{"compound": "Ru-Au-Al compound RuAu₃Al₄", "space_group": "P4/mmm", "method": "DFT (LDA)", "lowest zone-centre optic mode frequency (negative when imaginary) [cm^-1]": 19.59}
{"compound": "Mn-Pd compound MnPd₈", "space_group": "I4/mmm", "system": "(110)-plane biaxial strain: -1.5%, cell clamped out of plane", "method": "DFT (r2SCAN)", "average nearest-neighbour interatomic distance [Å]": 2.707, "shortest Pd–neighbor distance in the first coordination shell [Å]": 2.700, "d_max from Pd to its first coordination shell [Å]": 2.779}
{"compound": "potassium lithium cadmium oxide KLiCdO₂", "space_group": "C2/m", "method": "DFT (r2SCAN)", "remark": "doubtful", "hole conductivity effective mass (directional harmonic mean) [m_e]": 2.307}
{"compound": "titanium zinc carbide Ti₆Zn₂C", "space_group": "Fm3̄m", "method": "PBEsol+DMFT", "maximum PM-phase persistent d-shell moment [μB]": 0.267, "max. instantaneous d moment [μB]": 1.670, "quasiparticle mass enhancement": 1.257}
{"compound": "Sc₂B₃N₅", "space_group": "I4̄m2", "method": "SCAN+rVV10", "V/N [A^3/atom]": 8.7}
{"compound": "strontium selenide Sr₂Se₃", "space_group": "P1̄", "method": "DFT (r2SCAN)", "total (electronic + ionic) dielectric constant": 31.8}
{"compound": "Hf-Cr-Al compound HfCr₄Al₃", "space_group": "P4/mmm", "method": "AM05", "calculated electronic band gap [eV]": 0.00}
{"compound": "Sc-Mn-Pb compound ScMnPb", "space_group": "P4/nmm", "system": "in the ScMnGe lattice", "method": "DFT (PBEsol)", "calculated electronic band gap [eV]": 0.00}
{"compound": "barium copper tin germanide BaCu₂SnGe", "space_group": "I4mm", "system": "(001) in-plane biaxial strain of -1.2%", "method": "mBEEF", "DOS near EF (about ±0.2 eV) [states/eV per atom]": 0.371}
{"compound": "GST124", "space_group": "R3̄m", "system": "(0001)-plane biaxial strain: +4.5%, cell clamped out of plane", "method": "DFT (PBEsol)", "calculated electronic band gap [eV]": 0.00}
{"compound": "Mg-Zn-La-In compound MgZnLa₂In₂", "space_group": "Immm", "method": "DFT (r2SCAN)", "density [g/cc]": 5.974, "average nearest-neighbour interatomic distance [Å]": 3.049, "unit cell dimension a [Å]": 4.408, "b-axis lattice constant [Å]": 4.645, "c-axis length [Å]": 16.21, "In-site bond length averaged over the 9 nearest neighbours [Å]": 3.169}
{"compound": "zirconium titanium palladium silicide ZrTiPd₂Si₄", "space_group": "Pm", "system": "(001) in-plane biaxial strain of -0.75%", "method": "PET-OMat-S (machine-learned potential)", "energy difference ΔE with respect to the unstrained lattice [meV/atom]": 1.094, "mean in-plane normal stress in the tension-positive convention [GPa]": -1.497}